Calculated properties

| Crystal | Space group | Case | Method | Remark | Result |
|---|---|---|---|---|---|
| PdSi (palladium monosilicide) | Pnma | freestanding nanowire (growth direction [010], diameter 0.47 nm), 4 atoms/cell, cell formula Pd2Si2 | DFT-r2SCAN | - | density of states at the Fermi level (broadened, with the Fermi level inside its gap) 0.104 states/(eV atom) |
| monoclinic hafnium oxide | - | complex of a La-for-Hf substitution and a F interstitial (La_Hf–F_i), net charge -2 e | DFT-r2SCAN | such values missed their lab check, which had only other elements; the frozen core may make Hf's shifts 10 to 20% too large | initial-state Hf 4f binding-energy shift from the perfect crystal (one atom 2.8 Å from the defect's centre) -0.36 eV; initial-state Hf 4f binding-energy shift from the perfect crystal (one atom 3.2 Å from the defect's centre) -0.21 eV |
| anatase TiO2 | I41/amd | Co on Ti's site, charge -2, spin 3/2, about C2 symmetry, nucleus: Ti with 6 O at 1.83 to 2.00 Å, 3.76 Å from the atom with the most spin, mean of 2 alike | DFT-HSE06 | hardly checked against measurements for such a metal | isotropic ⁴⁷Ti hyperfine coupling a -0.26 MHz; axial ⁴⁷Ti hyperfine coupling b (A∥ = a + 2b) -0.15 MHz |
| β-Si3N4(0001) with 6.0 OH and 6.0 NH per nm², after adsorbing 0.7 HF per nm² | - | 1.50 nm² cell | HSE06//r2SCAN+rVV10 | the starting surface has a lower form | highest occupied level of the slab's upper half (relative to vacuum) -6.74 eV; lowest unoccupied level of the slab's upper half (relative to vacuum) -0.96 eV |
| interstitial C atom at the Ti(0001)/CoSi2(111) coincidence interface with Si termination on the CoSi2 side | - | 0.86 nm² of interface per solute atom, supercell with 7:12 surface cells, rotation angle 10.9°, in-plane strains in Ti of -2.2% and -2.2% | RPBE | not checked against measurements; an idealized interface, with no sites tried inside the Ti; the partner has distorted; it's nearly two separate defects in one place; it has slipped into the other material's first layer; the interface was relaxed in a higher electronic state | segregation energy from its most stable form, which pushes one Co off its site into an interstice, in bulk CoSi2 (negative if bound) (most stable site) -4.19 eV |
| MgO | Fm-3m | interstitial Zn, in the lowest form on its migration path | DFT-r2SCAN | not checked against measurements | lowest principal value of the elastic dipole (positive if it expands the crystal) (charge 0) 26.1 eV; middle principal value of the elastic dipole (positive if it expands the crystal) (charge 0) 26.1 eV; highest principal value of the elastic dipole (positive if it expands the crystal) (charge 0) 41.7 eV |
| bare Rh(111) | - | band of the rock of CH3 bonded to Al (mixed with the Al-C stretch of CH3 bonded to Al; 2 modes per cell) at the reacting site before the step Cl* + AlMe2* → AlMe2Cl (earlier: AlMe2Cl monomer dissociates at its bond to Cl), 1.0 nm² cell | DFT-PBEsol | not checked against measurements | infrared intensity (per cell, field normal to the surface) 1.8 km/mol |
| initially bare diamond(100), with symmetric dimers (2×1), after adsorbing 1.0 HF per nm² | - | 1.01 nm² surface cell | RPBE//r2SCAN+rVV10 | r2SCAN+rVV10 missed its lab check on level shifts; r2SCAN+rVV10's magnetism here may be an artefact | shift of the vacuum level from the unmodified surface (against the potential deep in the slab) -0.07 eV |
| C on O's site in a stack of amorphous HfO2 and amorphous SiO2 between TiN(001) electrodes with 1.7 more O per nm² | - | 10.6 Å from the electrode's outer plane at interface 1 (with the amorphous HfO2) and 1.6 Å from the boundary between the oxides, in the amorphous HfO2, at a site bonded to 3 Hf, 8.6×10¹³ per cm² | LAK | one site in one model; includes a wider rearrangement of the stack; a lone defect's would differ; not checked against measurements | formation energy at the electrode's Fermi level (against graphite and O2 molecules) 5.25 eV |
| ZrSiO4 (amorphous) | - | reaction Zr-O + NH3 → Zr-NH2 + H-O of one molecule with one Zr-O bond, for one representative 1.99 Å Zr–O bond, attacked Zr coordinated by 6 O, leaving O by 3 Zr, at 107° and 119° to the breaking bond | r2SCAN on r2SCAN+rVV10 geometries | barely checked against measurements; a learned potential made the glass; other bonds change too; probably about 0.2 eV too low, to judge by coupled cluster on molecules; the search is unsure in glasses with a metal; the attacked bond doesn't fully break | transition-state energy (relative to the free gas and the empty glass) 2.18 eV; activation barrier (from the molecule's lowest state beside the bond) 1.73 eV |
| amorphous Ga-Zn oxide (Ga:Zn = 1:5) | - | O atom (bonded to 4 Zn; 3.13 Å from the defect) at an O vacancy holding one H (charge +1; as H on metal; the missing O was bonded to 1 Ga and 2 Zn; nearest metals Ga at 1.7 Å, Zn at 1.9 Å, Zn at 2.1 Å, Ga at 3.2 Å and Zn at 3.2 Å) | DFT-r2SCAN | not checked against measurements; a learned potential made the glass; without the cell's charged background, about 0.2 eV higher per unit of positive charge; with the core hole its sign may differ | initial-state O 1s binding-energy shift (relative to its element's mean in the defect-free film) 0.79 eV; initial-state O 1s binding-energy shift (relative to the same atom without the defect) 0.12 eV |
| Si-doped AlSb (F-43m, 5.4×10²⁰ cm⁻³, 3.12% of Al sites substituted) | - | periodic impurity array (q = 0), undoped r2SCAN+rVV10 latt. params., w/o SOC | HSE06 on r2SCAN geometries | not checked against measurements | magnetic moment per dopant 0.99 μB; magnetic moment on Si 0.12 μB; magnetic moment on Si's neighbors 0.24 μB |
| phosphorus vacancy near the heterointerface of pseudomorphic In0.5Ga0.5As grown on InP(001) | - | d = 5.2 Å from interface 1 into InP, NN: 4 In | TASK | one site in one model; the same calculation in HSE06 missed its lab check | transition level above valence band of In0.5Ga0.5As (+1/-1) 0.45 eV |
| gas-phase dissociative ionization e⁻ + MgCp(vinyl) → MgCp + C2H3⁺ + 2 e⁻ | - | - | B2GP-PLYP-D3(BJ)//ωB97X-D3(BJ) | not checked against measurements | thermochemical threshold energy at 0 K 11.65 eV |
| lateral F diffusion within the coincidence-lattice interface of Rh(111) on Ti-terminated TiN(111) | - | surface cell ratio 16:13, misorientation 13.9°, ε1 = -0.4% and ε2 = -0.4% in TiN | RPBE | the same calculation in r2SCAN missed its lab check; an idealized interface | energy of the substitutional F above the most stable state of F there 0.01 eV; energy of the pair of substitutional F and a vacancy on Rh sites above the most stable state of F there 0.61 eV; energy of the interstitial F above the most stable state of F there 0.00 eV |
| ring-opening reaction of cyclo[CCCHCCH(O)CH]* to adsorbed CHCCCHCCHO over Ir(100) | - | - | harmonic transition-state theory on optB88-vdW//rev-vdW-DF2 | the same calculation in rev-vdW-DF2 missed its lab check on barriers | log10 of the forward rate constant in s⁻¹ (200 °C) 7.6; log10 of the forward rate constant in s⁻¹ (300 °C) 8.7; log10 of the forward rate constant in s⁻¹ (400 °C) 9.5; log10 of the backward rate constant in s⁻¹ (300 °C) -7.8 |